Calculated properties

Calculations on one He atom on free-standing monolayer h-BN with a 13-atom hole (the three rings about one B) whose 9 rim atoms each carry one H with r2SCAN+rVV10 (remark: r2SCAN+rVV10 missed its lab check on the few such cases measured) yield an E<sub>ads</sub> (physisorption, negative = bound) of -0.016 eV.
With HSE06 (partly with r2SCAN force constants) + T-matrix and Boltzmann transport, we obtain for a Zn interstitial in zincblende AlP in F-43m (charge +2, no free-carrier scattering, 1e20 defects/cm³) (remark: the same calculation in r2SCAN missed its lab check on dopants that give free carriers; the defect's scattering is probably a little low) an average rate of phonon scattering by defects at 1 THz of 0.25 ns⁻¹, an average rate of phonon scattering by defects at 1.5 THz of 1.8 ns⁻¹, an average rate of phonon scattering by defects at 2 THz of 9.7 ns⁻¹, an average rate of phonon scattering by defects at 3 THz of 180 ns⁻¹, an average rate of phonon scattering by defects at 4 THz of 130 ns⁻¹ and an average rate of phonon scattering by defects at 6 THz of 140 ns⁻¹.
With r²SCAN, we obtain for a complex of a H interstitial and Si substituting for B in cubic BAs in F-43m (charge 0, C3v symmetry, local vibrational mode: the 2nd highest of 4, a bend or wag of H across its bond to Si, 2-fold degenerate) a harmonic frequency of 1097 cm⁻¹, a harmonic wavenumber for a supercell of 64 lattice sites with single-k-point sampling of 1109 cm⁻¹ and a harmonic vibrational frequency of the deuterated defect (H → D) of 783 cm⁻¹.
With LAK on r2SCAN geometries, we obtain for an O atom (bonded to 3 Ga; 3.47 Å from the defect) at an O vacancy holding two H (charge 0; as two H on metals; the missing O was bonded to 2 Ga and 2 Zn; nearest metals Zn at 1.7 Å, Ga at 2.0 Å, Ga at 2.2 Å, Zn at 2.4 Å and Zn at 3.5 Å) in amorphous Ga-Zn oxide (Ga:Zn = 2:1) (remark: such values missed their lab check; a learned potential made the glass) a C_Q(¹⁷O) of 4.15 MHz.
Calculations on Nb on Sn's site in free-standing monolayer 1T-SnS2 with HSE06 (remark: such sites, shapes and spins missed their lab check) yield a total spin magnetization for charge state -1 of 2 μ_B, a nearest-neighbor Nb–S distance in charge state -1 of 2.52 Å and a q<sub>Bader</sub>(Nb), charge state -1 of 1.84 e.
With r2SCAN+rVV10, we obtain for tetragonal (P42/nmc) Hf<sub>0.5</sub>Zr<sub>0.5</sub>O<sub>2</sub>:Al with Al at a cation-site fraction of 6.25% and compensating V_O at an O-site fraction of 1.56% (clamped to the polar phase's (001) plane at +1% biaxial strain, in its own lowest orientation, one quasi-random Hf15Zr15Al2O63 cell) (remark: this method missed its lab check; the tetragonal cell is distorted, and is tetragonal only on average) an energy relative to the polar o-phase (Pca2_1) film of 8.9 meV per formula unit.
With HISS, we obtain for a regular hafnium–oxygen bond near the interface of HfO<sub>2</sub> on silicon(001) (1.7 Å into the amorphous HfO2 from interface 1, the upper (001) face of Si against HfO2, total charge 0, reaction: Hf-O + NH3 → Hf-NH2 + H-O) (remark: one path at one site in one model; the bonds that change differ from those named; not checked against measurements) a ΔE<sub>IS</sub> vs. neutral site + NH<sub>3</sub>(g) of 1.16 eV, an energy of the transition state with respect to the neutral site plus free NH<sub>3</sub> of 2.65 eV and an energy of the reaction-path end point relative to the neutral site and NH<sub>3</sub> at infinite separation of 2.22 eV.
With LDA, we obtain for anatase-phase TiO<sub>2</sub> with 1 Ti replaced by La and 1 O replaced by Cl in a cell of 16 formula units (lowest arrangement found, stress-free, space group P1, the ideal anatase cell's axes a ≤ b) (remark: the same calculation in r2SCAN+rVV10 missed its lab check; the cell is polar, so this may be a frozen ferroelectric's response) an a-axis soft-mode frequency of 254 cm⁻¹, a b-axis soft-mode frequency of 289 cm⁻¹, a soft phonon frequency for polarization along c of 300 cm⁻¹, a soft-mode dielectric strength normalised to the sum over all polar phonons (E ∥ a) of 0.22, a relative weight of the soft mode in the phonon part of the permittivity (E ∥ b) of 0.11 and a soft-mode fraction of the ionic dielectric constant along c of 0.20.
With r2SCAN+rVV10, we obtain for β-Ga<sub>2</sub>O<sub>3</sub>(010), fluorinated and reconstructed, carrying terminal plus bridging F after substitution of 2.2 O per nm² by 2 F apiece (1.37 nm² cell) (remark: a rebuilt layer, which a real surface needn't reach) a mean Bader charge of lifted surface Ga bonded to 1 F from the added atoms, before modification of 2.13 e, a mean net Bader charge after modification, lifted surface Ga atoms bonded to 1 added F atoms of 2.10 e, a mean length of the intact back bonds to F, O before the modification (lifted surface Ga bonded to 1 F of the added atoms) of 1.949 Å and a mean length of the intact back bonds to F, O after the modification (lifted surface Ga bonded to 1 F of the added atoms) of 1.835 Å.
Calculations on one S atom on free-standing pristine graphene with transition-state theory on rev-vdW-DF2 on r2SCAN+rVV10 geometries (remark: not checked against measurements; bonds of the sheet break open; the atom probably desorbs more easily than it passes; rough, by a factor of ten or more; no tunnelling) yield a log₁₀(k/s⁻¹) for through-sheet barrier crossing from the landing site at 25 °C of -143.6 and a log₁₀(k/s⁻¹) for through-sheet barrier crossing from the landing site at 400 °C of -56.8.
With HSE06, we obtain for an interstitial H atom close to the interface of HfO<sub>2</sub>/SiO<sub>2</sub> with Si<sub>0.5</sub>Ge<sub>0.5</sub>(001) pseudomorphically strained to Si (1.3 Å into the amorphous SiO2 from interface 1, the upper (001) face of Si0.5Ge0.5 against SiO2, bonded to 1 Si at charge +1, bonded to 1 Si at charge -1) (remark: one site in one model; shallow levels aren't counted) a stable charge from the valence band maximum to the conduction band minimum of Si<sub>0.5</sub>Ge<sub>0.5</sub> of -1 e.
Calculations on In impurity in RuSi in Pm-3m (rich limits set by the pure elements or spontaneous vacancies, ignoring other compounds) with r²SCAN (remark: this method missed its lab check) yield an equilibrium E<sub>a</sub> for Si-vacancy-assisted diffusion from the ground-state site, Ru-rich of 2.39 eV and an equilibrium E<sub>a</sub> for Si-vacancy-assisted diffusion from the ground-state site, Si-rich of 2.66 eV.